{"compound": "tetragonal SrRhCoAs₂", "space_group": "I-4m2", "method": "DFT-HSE06", "computed VBM–CBM gap [eV]": 0.0}
{"compound": "tetragonal AcZnAsO", "space_group": "P4/nmm", "system": "(100) face, slab thickness = 6.2 Å", "method": "DFT-HSE06", "computed VBM–CBM gap [eV]": 1.2}